Relaxed structures from a DFT study of Al on Ga's site at the Ga core of the 30° Shockley partial in GaAs (F-43m)

They can include metastable forms and reference structures, such as a clean host or a free molecule. Learned potentials proposed many of the starting structures, and made any amorphous part.

The defect in the dipole's cell (AlAs288Ga287, charge +1, net moment 1 μB), relaxed in r2SCAN:
576
Lattice="21.4436 -19.6645 0.9696 20.3312 19.6645 -0.8532 0 0 16.0337" pbc="T T T"
As 12.494 9.405 -0.358
Ga 28.721 10.225 -0.285
As 17.195 6.134 -0.182
Ga 26.452 6.942 -0.203
As 19.487 9.396 -0.163
As 26.424 9.391 -0.207
Ga 14.829 10.212 -0.234
Ga 21.803 10.209 -0.157
As 14.855 12.674 -0.209
Ga 24.114 13.479 -0.15
As 21.912 2.853 -0.068
Ga 17.26 3.683 -0.116
Ga 24.213 3.675 -0.095
As 24.149 6.125 -0.148
Ga 19.514 6.943 -0.149
As 21.804 12.663 -0.123
Ga 17.187 13.486 -0.134
As 17.252 15.943 -0.051
As 24.137 15.933 -0.077
Ga 19.584 16.778 -0.022
As 12.97 -0.457 0.143
Ga 15.215 0.414 0.055
Ga 22.028 0.401 0.052
Ga 26.864 -2.859 0.245
Ga 12.988 -2.917 0.288
As 29.294 -6.939 0.406
As 31.639 -3.591 0.401
Ga 10.73 -6.304 0.47
Ga 31.622 -6.078 0.5
As 10.758 -3.896 0.476
As 8.392 -7.007 0.596
Ga 6.1 -2.901 0.72
Ga 33.997 -2.843 0.848
As 6.139 -0.427 0.859
Ga 3.902 0.444 0.965
As 41.224 -0.423 1.097
As 34.21 -0.389 1.245
Ga 38.939 0.417 1.153
As 4.22 2.885 1.203
Ga 6.582 3.687 1.268
As 6.636 6.144 1.371
Ga 34.518 3.769 1.493
As 34.533 6.204 1.531
Ga 8.982 6.926 1.559
Ga 11.328 10.246 1.62
As 11.427 2.808 1.684
As 32.208 3.028 1.692
As 13.689 6.13 1.723
Ga 29.905 7 1.673
As 29.891 9.437 1.696
As 9.582 -0.622 1.764
Ga 13.743 3.674 1.8
Ga 27.666 3.691 1.849
As 27.619 6.142 1.795
Ga 16.017 6.945 1.807
As 16 9.402 1.785
As 22.959 9.391 1.844
Ga 18.325 10.213 1.838
Ga 25.268 10.204 1.805
As 25.262 12.655 1.835
As 18.432 2.858 1.913
As 25.377 2.858 1.915
Ga 20.743 3.673 1.923
As 20.677 6.125 1.864
Ga 22.988 6.939 1.855
As 18.339 12.67 1.873
Ga 20.659 13.488 1.892
As 30.068 -0.424 2.028
Ga 25.517 0.406 2.021
As 20.71 15.943 1.975
Ga 23.026 16.775 1.957
As 16.279 -0.415 2.116
As 23.22 -0.419 2.056
Ga 11.766 0.395 2.076
Ga 18.576 0.409 2.073
As 18.736 -16.785 2.202
Ga 21.049 -15.953 2.172
As 21.109 -13.499 2.25
As 21.046 -3.684 2.194
Ga 16.41 -2.867 2.218
Ga 23.357 -2.87 2.197
Ga 32.213 0.662 2.187
Ga 16.508 -12.66 2.308
Ga 23.43 -12.682 2.261
As 16.505 -10.213 2.334
As 23.451 -10.225 2.291
Ga 18.815 -9.401 2.29
Ga 25.776 -9.414 2.335
As 25.769 -6.956 2.311
As 18.791 -6.95 2.274
Ga 21.103 -6.136 2.259
As 14.117 -3.704 2.307
As 28.057 -3.679 2.294
Ga 30.389 -2.857 2.35
Ga 14.157 -6.157 2.352
Ga 28.095 -6.14 2.383
Ga 9.556 -3.01 2.408
As 30.448 -10.261 2.487
Ga 11.876 -9.437 2.465
As 11.862 -6.996 2.495
As 32.792 -6.941 2.539
Ga 7.233 -6.2 2.615
As 7.251 -3.756 2.669
Ga 7.493 0.414 2.746
Ga 35.135 -6.162 2.754
As 35.191 -3.701 2.835
Ga 37.547 -2.894 2.931
As 2.832 -0.424 2.975
Ga 0.549 0.423 3.033
As 37.787 -0.437 3.139
Ga 35.522 0.402 3.21
As 7.796 2.827 3.26
As 35.63 2.874 3.451
Ga 10.17 3.585 3.61
As 10.163 6.07 3.597
Ga 33.382 6.996 3.558
Ga 31.052 3.857 3.692
As 31.051 6.267 3.681
Ga 12.492 6.928 3.702
As 12.494 9.403 3.653
Ga 28.734 10.226 3.72
As 14.927 2.854 3.848
As 17.189 6.126 3.828
Ga 26.457 6.953 3.804
As 19.488 9.395 3.845
As 26.43 9.402 3.799
Ga 14.826 10.217 3.777
As 14.846 12.682 3.804
As 21.915 2.855 3.938
As 28.821 2.876 3.852
Ga 17.252 3.672 3.897
Ga 24.213 3.676 3.913
As 24.155 6.128 3.858
Ga 19.51 6.94 3.861
Ga 21.805 10.211 3.852
As 21.816 12.668 3.884
Ga 17.179 13.487 3.879
Ga 24.13 13.488 3.857
As 24.181 15.947 3.929
Ga 22.059 0.405 4.049
Ga 28.894 0.41 4.015
As 17.233 15.944 3.969
Ga 19.563 16.775 3.992
As 19.767 -0.417 4.068
As 26.626 -0.425 4.07
Ga 15.057 0.41 4.089
As 22.186 -16.781 4.171
Ga 17.599 -15.953 4.226
Ga 24.515 -15.952 4.184
As 17.578 -3.689 4.219
As 24.532 -3.691 4.226
Ga 19.88 -2.868 4.188
As 12.733 -0.436 4.199
As 17.644 -13.497 4.296
As 24.584 -13.497 4.269
Ga 19.956 -12.678 4.263
Ga 26.916 -12.687 4.334
As 19.967 -10.223 4.292
Ga 15.351 -9.409 4.35
Ga 22.284 -9.408 4.291
As 15.328 -6.962 4.34
As 22.267 -6.954 4.273
Ga 17.632 -6.14 4.28
Ga 24.587 -6.146 4.299
Ga 12.941 -2.884 4.3
Ga 26.85 -2.872 4.263
As 13.049 -10.236 4.437
As 26.949 -10.226 4.354
As 29.294 -6.941 4.415
As 31.653 -3.61 4.42
Ga 29.283 -9.415 4.465
Ga 10.671 -6.14 4.487
Ga 31.627 -6.095 4.511
As 10.637 -3.662 4.5
As 8.383 -6.992 4.604
Ga 6.17 -2.902 4.722
Ga 34.023 -2.874 4.837
As 6.415 -0.438 4.817
Ga 4.09 0.417 4.937
As 41.149 -0.424 5.124
Ga 32.205 0.662 5.061
As 34.344 -0.433 5.204
Ga 38.864 0.421 5.194
As 4.249 2.873 5.202
Ga 6.598 3.676 5.261
As 6.647 6.138 5.367
Ga 34.526 3.764 5.477
As 34.534 6.2 5.542
As 32.221 3.011 5.64
Ga 8.987 6.926 5.561
Ga 11.328 10.247 5.63
As 11.386 2.785 5.716
As 13.677 6.113 5.737
Ga 29.897 7.011 5.713
As 29.889 9.445 5.715
Ga 13.723 3.649 5.818
Ga 27.652 3.696 5.845
As 27.612 6.147 5.804
Ga 16.008 6.935 5.816
As 15.997 9.395 5.791
Ga 18.323 10.208 5.845
Ga 25.266 10.199 5.816
As 25.256 12.648 5.85
As 18.438 2.857 5.919
As 25.366 2.857 5.926
Ga 20.747 3.673 5.931
As 20.68 6.124 5.871
Ga 22.99 6.937 5.862
As 22.958 9.389 5.852
As 18.341 12.665 5.877
Ga 20.662 13.487 5.895
Ga 23.033 16.781 5.95
As 30.192 -0.376 5.986
Ga 18.594 0.409 6.045
As 20.716 15.943 5.972
As 16.303 -0.421 6.063
As 23.191 -0.423 6.082
Ga 25.476 0.405 6.06
As 18.72 -16.784 6.219
Ga 21.038 -15.952 6.186
As 21.04 -3.687 6.208
Ga 16.411 -2.872 6.211
Ga 23.35 -2.874 6.21
As 21.103 -13.498 6.26
Ga 16.508 -12.661 6.316
Ga 23.423 -12.675 6.272
As 16.504 -10.214 6.347
As 23.45 -10.22 6.299
Ga 18.814 -9.402 6.302
Ga 25.777 -9.409 6.346
As 18.788 -6.951 6.289
As 25.773 -6.95 6.319
Ga 14.162 -6.16 6.346
Ga 21.1 -6.139 6.272
As 14.12 -3.709 6.285
As 28.069 -3.666 6.302
Ga 30.398 -2.821 6.345
Ga 11.627 0.384 6.273
Ga 11.876 -9.441 6.441
As 11.865 -7.001 6.436
Ga 28.102 -6.131 6.393
As 30.45 -10.262 6.494
As 32.789 -6.941 6.555
Ga 7.227 -6.213 6.634
Ga 9.524 -3.008 6.625
As 7.225 -3.773 6.715
Ga 35.127 -6.149 6.772
As 35.17 -3.683 6.869
Ga 37.523 -2.879 6.949
As 2.868 -0.416 6.912
Ga 7.351 0.435 6.947
Ga 0.579 0.423 6.988
As 37.675 -0.414 7.178
As 9.517 -0.615 7.256
Ga 35.38 0.462 7.314
As 7.759 2.853 7.289
As 35.595 2.911 7.477
Ga 10.149 3.603 7.633
As 10.155 6.082 7.608
Ga 33.372 7 7.568
Ga 31.064 3.742 7.699
As 31.067 6.189 7.68
Ga 12.489 6.931 7.712
As 12.494 9.405 7.661
Ga 28.721 10.226 7.732
As 17.195 6.133 7.835
Ga 26.451 6.942 7.819
As 26.424 9.391 7.81
Ga 14.828 10.216 7.782
As 14.853 12.679 7.807
As 14.949 2.852 7.855
As 28.801 2.89 7.851
Ga 17.261 3.682 7.902
Ga 24.211 3.673 7.928
As 24.148 6.124 7.869
Ga 19.515 6.943 7.868
As 19.488 9.396 7.854
Ga 21.803 10.209 7.861
As 21.804 12.663 7.894
Ga 17.185 13.489 7.881
Ga 24.114 13.478 7.867
As 24.137 15.932 7.94
As 26.685 -0.414 8.049
Ga 28.971 0.451 7.962
As 21.91 2.852 7.95
As 17.248 15.947 7.963
Ga 19.58 16.78 7.992
As 19.725 -0.416 8.086
Ga 15.216 0.414 8.073
Ga 22.025 0.4 8.07
As 22.194 -16.783 8.17
Ga 17.582 -15.952 8.241
Ga 24.524 -15.954 8.182
As 17.561 -3.685 8.23
As 24.538 -3.687 8.233
Ga 19.866 -2.867 8.198
As 12.971 -0.457 8.161
As 17.638 -13.497 8.308
As 24.588 -13.5 8.269
Ga 19.951 -12.679 8.274
Ga 26.922 -12.696 8.336
As 19.969 -10.224 8.301
Ga 22.285 -9.408 8.301
As 22.271 -6.954 8.282
Ga 17.62 -6.138 8.291
Ga 24.59 -6.142 8.307
Ga 12.988 -2.917 8.305
Ga 26.855 -2.863 8.267
As 13.028 -10.217 8.445
As 26.95 -10.232 8.361
Ga 15.338 -9.408 8.36
As 15.313 -6.958 8.352
As 29.292 -6.941 8.425
As 31.642 -3.594 8.428
Ga 29.283 -9.416 8.472
Ga 10.73 -6.304 8.487
Ga 31.62 -6.079 8.52
As 10.758 -3.896 8.493
As 8.392 -7.007 8.613
Ga 6.1 -2.901 8.737
Ga 33.998 -2.81 8.873
As 6.14 -0.427 8.876
Ga 3.902 0.443 8.981
As 41.208 -0.42 9.105
Ga 38.916 0.417 9.163
As 4.221 2.885 9.22
As 34.151 -0.365 9.28
Ga 6.582 3.687 9.285
As 6.637 6.144 9.388
Ga 34.486 3.758 9.522
As 34.527 6.196 9.552
Ga 8.982 6.927 9.577
Ga 11.327 10.249 9.638
As 11.428 2.808 9.701
As 32.189 2.997 9.696
As 13.689 6.13 9.741
Ga 29.904 7.001 9.695
As 29.891 9.438 9.712
As 9.582 -0.622 9.781
Ga 13.743 3.674 9.817
As 27.619 6.139 9.813
Ga 16.016 6.946 9.823
As 15.999 9.404 9.8
Ga 25.268 10.204 9.824
As 18.433 2.857 9.931
As 25.377 2.856 9.936
Ga 20.744 3.672 9.943
Ga 27.669 3.686 9.882
As 20.678 6.124 9.882
Ga 22.989 6.938 9.875
As 22.96 9.391 9.861
Ga 18.325 10.215 9.854
As 18.338 12.672 9.888
As 25.262 12.655 9.852
Ga 20.658 13.489 9.908
As 30.04 -0.411 9.996
Ga 25.512 0.405 10.044
As 20.708 15.945 9.989
Ga 23.025 16.776 9.972
As 16.281 -0.415 10.134
As 23.217 -0.421 10.075
Ga 11.766 0.395 10.093
Ga 18.579 0.409 10.092
As 18.727 -16.786 10.22
Ga 21.042 -15.955 10.188
As 21.042 -3.685 10.211
Ga 16.41 -2.867 10.236
Ga 23.353 -2.872 10.216
As 21.106 -13.501 10.266
Ga 16.5 -12.664 10.328
Ga 23.427 -12.684 10.278
As 23.449 -10.228 10.307
Ga 18.812 -9.403 10.308
As 18.789 -6.951 10.292
As 25.766 -6.959 10.328
Ga 21.101 -6.138 10.277
As 14.118 -3.703 10.324
As 28.048 -3.683 10.311
As 16.503 -10.216 10.351
Ga 25.774 -9.416 10.352
Ga 14.157 -6.157 10.369
Ga 28.09 -6.14 10.401
Ga 9.556 -3.01 10.425
Ga 30.366 -2.829 10.351
Ga 32.167 0.657 10.387
As 30.449 -10.26 10.505
Ga 11.876 -9.437 10.483
As 11.862 -6.996 10.512
As 32.792 -6.938 10.558
Ga 7.234 -6.201 10.633
As 7.251 -3.757 10.687
Ga 35.133 -6.152 10.771
Ga 7.493 0.414 10.763
As 35.19 -3.693 10.853
Ga 37.546 -2.889 10.948
As 2.827 -0.423 10.987
Ga 0.542 0.423 11.043
As 37.787 -0.435 11.154
Ga 35.509 0.374 11.242
As 7.796 2.827 11.277
As 35.617 2.861 11.47
Ga 10.17 3.585 11.627
As 10.164 6.071 11.613
Ga 33.379 6.997 11.576
Ga 31.08 3.852 11.712
As 31.052 6.264 11.699
Ga 12.492 6.929 11.719
As 12.494 9.404 11.669
Ga 28.735 10.224 11.738
As 17.189 6.126 11.844
Ga 26.461 6.953 11.823
As 26.431 9.402 11.817
Ga 14.826 10.218 11.792
As 14.846 12.682 11.818
As 14.927 2.854 11.865
As 28.841 2.865 11.867
Ga 17.253 3.672 11.914
Ga 24.218 3.673 11.935
As 24.158 6.126 11.876
Ga 19.51 6.941 11.877
As 19.488 9.396 11.861
Ga 21.805 10.212 11.868
As 21.815 12.669 11.9
Ga 17.179 13.488 11.895
Ga 24.129 13.489 11.874
As 24.18 15.948 11.945
Ga 28.911 0.386 12.02
As 21.918 2.854 11.957
As 17.234 15.945 11.984
Ga 19.563 16.776 12.008
As 19.772 -0.416 12.088
As 26.63 -0.422 12.089
Ga 15.058 0.41 12.106
Ga 22.066 0.405 12.073
As 22.183 -16.782 12.186
Ga 17.58 -15.957 12.243
Ga 24.514 -15.952 12.199
As 17.579 -3.689 12.237
As 24.53 -3.692 12.243
Ga 19.881 -2.868 12.207
As 12.734 -0.436 12.216
As 17.641 -13.501 12.313
As 24.584 -13.497 12.285
Ga 19.952 -12.68 12.279
As 19.966 -10.224 12.309
Ga 22.283 -9.409 12.308
As 22.266 -6.955 12.29
Ga 17.633 -6.14 12.298
Ga 24.586 -6.146 12.316
Ga 12.941 -2.884 12.317
Ga 26.846 -2.867 12.279
Ga 26.916 -12.686 12.35
As 26.95 -10.224 12.371
Ga 15.351 -9.408 12.367
As 15.329 -6.961 12.358
As 29.297 -6.936 12.43
As 31.657 -3.588 12.425
As 13.05 -10.235 12.454
Ga 29.284 -9.411 12.481
Ga 10.671 -6.14 12.504
Ga 31.626 -6.073 12.523
As 10.637 -3.662 12.517
As 8.384 -6.993 12.622
Ga 6.169 -2.902 12.738
As 6.412 -0.438 12.833
Ga 34.038 -2.851 12.863
Ga 32.259 0.652 12.874
Ga 4.086 0.417 12.952
As 41.154 -0.424 13.14
Ga 38.872 0.42 13.207
As 4.248 2.874 13.217
As 34.381 -0.433 13.27
Ga 6.597 3.676 13.277
As 6.646 6.138 13.384
Ga 34.514 3.764 13.493
As 34.538 6.2 13.557
Ga 8.987 6.928 13.577
Ga 11.327 10.252 13.645
As 11.385 2.785 13.732
As 32.235 2.975 13.656
Ga 29.903 7.007 13.729
As 29.891 9.442 13.734
Ga 13.723 3.649 13.834
Ga 27.669 3.692 13.85
As 13.677 6.113 13.753
As 27.617 6.144 13.821
Ga 16.008 6.935 13.832
As 15.997 9.395 13.807
Ga 25.266 10.2 13.832
As 18.438 2.858 13.936
As 25.379 2.856 13.946
Ga 20.747 3.673 13.948
As 20.68 6.125 13.888
Ga 22.99 6.938 13.878
As 22.958 9.389 13.868
Ga 18.323 10.208 13.862
As 25.256 12.649 13.866
As 18.341 12.665 13.893
Ga 20.662 13.487 13.912
As 30.259 -0.343 13.988
As 20.716 15.944 13.988
Ga 23.033 16.782 13.967
As 16.304 -0.421 14.08
As 23.207 -0.42 14.106
Ga 18.595 0.409 14.063
Ga 25.5 0.404 14.087
As 18.719 -16.783 14.231
Ga 21.036 -15.952 14.201
As 21.043 -3.685 14.226
Ga 16.412 -2.872 14.228
Ga 23.354 -2.871 14.228
As 21.104 -13.497 14.276
Ga 16.509 -12.66 14.332
Ga 23.424 -12.675 14.288
As 23.451 -10.219 14.316
Ga 18.815 -9.401 14.319
As 18.789 -6.949 14.306
As 25.776 -6.948 14.335
Ga 21.101 -6.137 14.289
As 14.12 -3.708 14.302
As 28.075 -3.661 14.313
Ga 30.397 -2.783 14.339
Ga 11.626 0.384 14.29
As 16.506 -10.212 14.363
Ga 25.778 -9.407 14.363
Ga 14.162 -6.16 14.363
Ga 28.104 -6.124 14.406
As 30.45 -10.26 14.51
Ga 11.877 -9.44 14.457
As 11.865 -7 14.453
As 32.789 -6.935 14.567
Ga 9.523 -3.008 14.642
Ga 7.227 -6.213 14.651
As 7.225 -3.773 14.732
Ga 35.13 -6.154 14.789
As 35.179 -3.693 14.883
As 2.869 -0.416 14.93
Ga 37.53 -2.88 14.969
Ga 0.581 0.423 15.005
Ga 7.349 0.434 14.963
As 37.718 -0.419 15.208
As 9.516 -0.615 15.272
Ga 35.435 0.458 15.305
As 7.758 2.853 15.305
As 35.608 2.909 15.485
Ga 10.148 3.603 15.649
As 10.154 6.082 15.624
Ga 33.376 7.003 15.578
Ga 31.081 3.734 15.682
As 31.076 6.184 15.7
Ga 12.488 6.931 15.727
As 14.948 2.852 15.871
As 28.814 2.886 15.866
Al 29.033 0.448 15.961
As 19.727 -0.415 16.103
As 26.731 -0.405 16.082
As 22.194 -16.782 16.185
Ga 24.524 -15.954 16.198
As 17.563 -3.684 16.247
As 24.546 -3.683 16.249
Ga 19.867 -2.866 16.215
Ga 17.59 -15.95 16.257
As 17.643 -13.495 16.323
As 24.588 -13.499 16.285
Ga 19.955 -12.677 16.29
As 19.972 -10.222 16.318
Ga 22.288 -9.406 16.318
As 22.275 -6.951 16.298
Ga 17.621 -6.137 16.307
Ga 24.595 -6.138 16.323
Ga 26.923 -12.696 16.352
As 26.951 -10.231 16.377
Ga 15.34 -9.407 16.376
As 15.314 -6.957 16.369
As 13.029 -10.215 16.462
Ga 29.284 -9.415 16.488
